| Compound | Symmetry | Case | Theory | Remark | Static dielectric constant |
|---|---|---|---|---|---|
| RbH | Fm-3m | on the lattice of KH | DFT (r2SCAN) | - | 6 |
| LiNaO | No. 129 | biaxial ε_∥ = -2.4%, (001) plane | DFT (PBEsol) | - | 9 |
| Zn₂SSe | No. 156 | biaxial ε_∥ = +2%, (0001) plane | DFT (PBEsol) | - | 10 |
| PbFCl-type zirconium oxysulfide | - | biaxial ε_∥ = +2%, (001) plane | DFT (PBE) | doubtful | 26 |